r²SCAN run on K3Ca2HfO6 (space group C2/m) finished: magnon stiffness = 747 meV Å², A_ex = 1.6 pJ/m
r2SCAN+rVV10 run on Os(0001) on LiGaO2(100) (β-NaFeO2 structure) (remark: this method failed a lab check: a work of adhesion's change between two substrates) finished: work of separation = 1.62 J m-2, interfacial work of adhesion (bounded above by 2γ of the metal) = 1.62 J m-2, contact angle = 124 degrees
r²SCAN run on V14MoAu (space group P4/mmm) finished: unsigned quadrupole coupling constant (QCC) of Au = 25.6 MHz, highest NQR transition frequency for Au = 13.7 MHz
r2SCAN + SOC run on Sb2TeSe2 (space group R-3m), electrons (remark: The undoped crystal's own electrons and holes change the coefficient by 10 μV/K or more up to 10¹⁸ per cm³ at 600 K and up to 10¹⁹ at 900 K, and the second set's often at heavier doping and lower temperature too. Those values hang on the gap, and on giving electrons and holes the same relaxation time. r2SCAN usually makes a gap too narrow. HSE06 gives these bands a gap of 0.50 eV) finished: 900 K Seebeck coefficient when doped to 1e+18 carriers per cubic centimeter = -49 μV K⁻¹